Simulation summary

According to DFT-HSE06, C_O–Ge_Al in alpha-aluminium oxide in R-3c, No. 167 (charge 0, spin 1/2, about C1 symmetry, nucleus: Al with 5 O at 1.86 to 2.05 Å and 1 C at 2.03 Å, 2.03 Å from the atom with the most spin) (remark: the isotropic part lacks core polarization) has an a_iso(²⁷Al) of 70.1 MHz and a ²⁷Al anisotropic hyperfine constant b (A∥ = a + 2b) of 8.03 MHz.

At the PW6B95-D3(BJ)//ωB97X-D3(BJ) level, the gas-phase ligand exchange Ir(Me-amd)(CO)2 + SiH3N(CH3)2 → Ir(N(CH3)2)(CO)2 + SiH3N(C(CH3)(NCH3))(CH3) (Me-amd: N,N'-dimethylacetamidinate) (remark: not checked against measurements; a far lower saddle may exist) shows a singlet TS enthalpy at 298 K with respect to the isolated reactants (step 1 of 2) of 32.3 kJ mol⁻¹.

At the RPBE//rev-vdW-DF2 level, the reaction Ir(MeCp)(cod)* → Ir(cyclo[C(CH2)CHCHCHCH])(cod)* + H* on Ir(211) precovered with 1.1 (MeCp) per nm² (1.82 nm² cell, cod: 1,5-cyclooctadiene) (remark: it binds differently on the clean surface) shows a ΔETS relative to the clean surface (gas-phase reference for both) of 0.89 eV.

According to PBEsol on HSE06 geometries, Si_In–V_In in zinc blende indium monophosphide (charge -1, spin 1/2, about C1 symmetry, nucleus: In with 4 P at 2.55 to 2.57 Å, 2.56 Å from the atom with the most spin) (remark: the isotropic part lacks core polarization) has an indium-115 isotropic HFC constant of -64.0 MHz and an anisotropic ¹¹⁵In hyperfine interaction constant b (A∥ = a + 2b) of -1.24 MHz.

According to DFT-r2SCAN, hydrogen-occupied oxygen vacancy (one H) in a-In-Sn-Zn-O, metal atomic ratio In:Sn:Zn = 4:1:1 (remark: a learned potential made the glass; not checked against measurements; in r2SCAN it would probably ionise first at some sites) has a standard deviation of the easiest single hop's barrier height over sites, for H hopping from metal to metal in charge state +1 of 0.66 eV and a standard deviation across sites of the minimum activation energy for a single hop of H from a metal to a hydroxyl, in the +1 charge state of 0.38 eV.

At the RPBE//r²SCAN+rVV10 level, the etch reaction FeCl2(s) + NH3(g) → FeCl2(NH3)(g) of FeCl2 in its bulk form in C2/m (remark: only r2SCAN+rVV10 has a lab check's verdict) shows a total reaction energy per atom removed of -0.24 eV.

At the rev-vdW-DF2 level, the band of the O-H stretch of weakly hydrogen-bonded OH bonded to Si (the 3rd highest in wavenumber of 3 such; one mode per cell) at the reacting site after the step Hf-O-H* + ZrCl4 → Hf-O-ZrCl3* + HCl (earlier: HfCl4 binds at O-H and loses Cl as HCl, then H2O replaces the grafted group's Cl with OH, releasing HCl (three times)) on α-cristobalite SiO2(101) with 4.9 single silanols per nm² (1.6 nm² cell) (remark: the product may have lower forms) shows a d_avg of the bonds involved in the stretching mode of 0.983 Å.

At the PBEsol on r²SCAN+rVV10 geometries level, a Pca2_1 Hf0.5Zr0.5O2 (101) slab in vacuum (8 cation layers) (polar axis c, Hf and Zr in alternate planes, with 1 HF taken up on each face per 37 Å² cell) (remark: not checked against measurements; it may have no barrier to the lower form; sensitive to the arrangement of H; only metastable) shows a vacuum-level shift on going from the negatively to the positively polarised face of -2.02 eV.

At the LAK with a full core hole on r²SCAN geometries level, an O atom (of a hydroxyl; neighbours Ga at 1.88 Å (which has 4 O), In at 2.14 Å (6 O); H at 0.973 Å; 0.97 Å from the defect) at interstitial H (charge +1; as a hydroxyl; nearest metals Ga at 2.4 Å, Ga at 2.6 Å, In at 2.7 Å, Ga at 2.9 Å and Ga at 3.6 Å) in amorphous In-Ga-O with In:Ga = 1:5 (remark: such values missed their lab check; a learned potential made the glass) shows a defect-induced shift of the same atom's O K-edge onset of 1.64 eV and a change in oxygen K-edge X-ray absorption centroid energy from that of the same atom without the defect of 0.71 eV.

According to harmonic transition-state theory on optB88-vdW//rev-vdW-DF2, the splitting of surface-bound Al(CH3)2Cl into surface-bound Al(CH3)2 and Cl on the Al/Co-terminated (110) face of CoAl already carrying 6.6 CH3 adsorbates per square nanometer (0.91 nm² cell) (remark: the same calculation in rev-vdW-DF2 missed its lab check on clean surfaces' barriers; the layer rearranges into a higher form than its reference, and a lower one may exist; an adsorbed state may be short-lived; the barrier may be too high, as the path starts above the reactants' lowest state; the saddle has no imaginary mode on a rigid slab) has a log₁₀ of the forward rate constant kf (s⁻¹) at 200 °C of 4.7, a log₁₀ of the forward rate constant kf (s⁻¹) at 300 °C of 6.1, a log₁₀ of the forward rate constant kf (s⁻¹) at 400 °C of 7.1 and a common logarithm of the rate constant of the back reaction in s⁻¹ per site, at 300 °C and unit coverages of 5.7.

According to B3LYP-D4/C-PCM, the INT3 species formed when aqueous NH3 cleaves the Si-N bond of the silicon nitride cluster model Si(NH2)3-NH2 (3 further explicit waters, etchant at 1 mol/L, associative path; at this point: adduct) has a length of the Si–N bond to the leaving group of 2.169 Å.

According to DFT-HSE06, interstitial H near the interface of HfO2/SiO2 on Si(001) (0.5 Å into the amorphous SiO2 from interface 4, the lower (001) face of Si against SiO2, bonded to 1 O at charge +1, bonded to 1 Si at charge -1) (remark: one site in one model; its rebonding leaves an atom further out short of a bond; its depth differs with its charge; this method missed its lab check) has a U_eff (q = 0) of -1.45 eV.

According to r²SCAN-D4//rev-vdW-DF2, solid Mn(C13H9)(CO)3 (C13H9 has SMILES c1ccc2c(c1)cc1cccc[c-]12) (molecular crystal, space group P212121, 8 formula units per primitive cell) (remark: the same calculation in rev-vdW-DF2 missed its lab check on differences between like compounds) has a sublimation energy at 0 K without ZPE of 103.3 kJ mol⁻¹, a sublimation enthalpy at 298 K from the static energy with a −2RT correction of 98.3 kJ mol⁻¹ and a DFT-D4 dispersion term in the electronic sublimation energy of 64.0 kJ mol⁻¹.

At the optB86b-vdW on r²SCAN geometries level, Ga on Si's site in MoSi2 in I4/mmm (rich limits set by the pure elements or spontaneous vacancies, ignoring other compounds) (remark: not checked against measurements; may not be converged with the cell's size) shows a dissolution energy of Ga from bulk Ga (Mo-rich) of -0.21 eV and a dissolution energy of Ga from bulk Ga (Si-rich) of 0.48 eV.

According to RPBE on r²SCAN geometries, Ir diffusing by the vacancy mechanism in orthorhombic TiSi2 (titanium disilicide) in Cmcm, No. 63 (on Ti's site, paired with a vacancy of Ti, axes a < c < b, rich limits set by the pure elements or spontaneous vacancies, ignoring other compounds) (remark: the same calculation in r2SCAN missed its lab check; diffusion in real samples may be far faster) has an activation energy for diffusion including vacancy formation in the titanium-rich limit of 6.01 eV and an activation energy for diffusion including vacancy formation in the silicon-rich limit of 4.63 eV.

According to RPBE//r²SCAN+rVV10, the ligand transfer F* + MoO2Cl2 → Cl* + MoO2FCl, which hands Cl to a top La atom (originally bonded to 9 F) on LaF3(0001) (1.33 nm² cell) (remark: r2SCAN+rVV10 missed its lab check on barriers; a higher saddle may lie on the way; a lower path may exist; a more strongly bound state lies off this path; other bonds change too) has an overall energy barrier, desorption included (largest energy rise from any state to any later state) of 0.35 eV.

According to DFT-r2SCAN, Mo_Ta in hexagonal TaN (tantalum(III) nitride) in P-62m, No. 189 (the lowest of the inequivalent sites) has a Mo Bader charge of 0.77 e, a Mo site moment, m(Mo) of 0 Bohr magnetons, a relaxation volume ΔV_rel of -1.1 Å³ and a minimum Mo-N distance of 2.02 Å.

According to r²SCAN+rVV10, a free-standing (001) film of 6 cation layers cut from polar orthorhombic (Pca21) Hf0.5Zr0.5O2 (polar axis c, Hf and Zr in alternate planes, 1×2 cell, with 2 × (OH⁻ added on the positive face and H⁺ added on the negative face), doped with 2 Ga for Hf and 1 O vacancy per 53 Å² cell, dopants in the middle layers) (remark: not checked against measurements; the doped film is only metastable; includes a lasting rearrangement of the host; includes a rearrangement of a face; sensitive to the arrangement of H; its sign can depend on which middle layer the dopants took) has an E_vac offset change vs. undoped film (P+ face minus P− face) of -1.11 eV.

According to B3LYP-D4/C-PCM, the SiO2 cluster model Si(OSiH3)(OH)2-OSiH3 in the intermediate state of its Si–O bond-breaking reaction with OH⁻ in water (1 further explicit water, etchant at 1 mol/L, associative path; at this point: adduct) has a length of the Si–O bond to the leaving group of 1.784 Å.

According to DFT-HSE06, Be_Si–Cl_C in 4H-carborundum (on the hexagonal site of C and the quasi-cubic site of Si, net spin 0 μB at charge +1 and 1 μB at charge 0, in a metastable form at charge +1) (remark: depends on the cell's size; such values missed their lab check) has a reorganisation energy λ for q = +1, starting at the q = 0 equilibrium geometry of 0.70 eV, an electron–phonon coupling strength (Huang–Rhys factor) in charge state +1, from the geometry of charge state 0 of 13, an effective phonon frequency ħΩ for charge state +1 in the +1/0 configuration coordinate diagram of 51 meV, a reorganisation energy λ for q = 0, starting at the q = +1 equilibrium geometry of 0.43 eV, an electron–phonon coupling strength (Huang–Rhys factor) in charge state 0, from the geometry of charge state +1 of 8.1 and an effective phonon frequency ħΩ for charge state 0 in the +1/0 configuration coordinate diagram of 46 meV.

According to r²SCAN + T-matrix and Boltzmann transport, V on In's site in ZnInGaO4 in R3m (ordered model, charge +1, 1 unpaired electron, no free-carrier scattering, 1e20 defects/cm³, averaged over directions) (remark: this method missed its lab check on dopants that give free carriers; leaves out scattering by the defect's spin or reorientation; the change in the bonds probably reaches beyond the atoms calculated; the real, disordered material conducts heat much less well) has a phonon thermal conductivity at room temperature with the defect's mass mismatch but unchanged force constants of 22.9 W m-1 K-1.

According to RPBE//rev-vdW-DF2, Al(C2H5)Br2 adsorbed on the ZrAl3(110) surface, D0₂₃ structure, Al-terminated (remark: the same calculation in rev-vdW-DF2 missed its lab check on binding energies) has a ΔG of adsorption at 200 °C and a pressure of 10 Pa, harmonic adsorbate model of 0.29 eV, a ΔG of adsorption at 300 °C and a pressure of 10 Pa, harmonic adsorbate model of 0.56 eV and a ΔG of adsorption at 400 °C and a pressure of 10 Pa, harmonic adsorbate model of 0.84 eV.

At the PBEsol on r²SCAN geometries level, one impact of a neutral 25 eV Ar atom on H/Si(110) with one H atop every surface Si atom (incident along the normal, aimed at a point 0.1 Å from the highest Si atom, on a line that passes 0.91 Å from H 1.2 Å above the top and 0.10 Å from Si at the top, slab at 0 K, at the moment of the greatest force on the projectile) (remark: not checked against measurements; one trajectory, not a mean) shows a system potential energy measured from that of the unperturbed target and the free projectile of 11.93 eV.

At the HSE06 ΔSCF on r²SCAN+rVV10 geometries level, an O atom (in HO2; bonded to O, and to Ga of the surface; accepting an H bond from O) of the adsorbed product of the step OH* + H2O2 → OOH* + H2O on hydroxyl-terminated beta-Ga2O3 (010) surface carrying 5.8 OH/nm² at terminal sites and 5.8 OH/nm² at bridging sites (coverage 0.73 per nm²) (remark: its lab check passed, but had no case like this; the product may have lower forms; less sure, as electrons probably drifted into a level that the hole pulls down) shows an O 1s core-level binding energy (CLBE, from the surface's pre-adsorption vacuum level, aligned to one measured peak) of 537.45 eV and an O 1s CLS relative to the substrate component of 1.69 eV.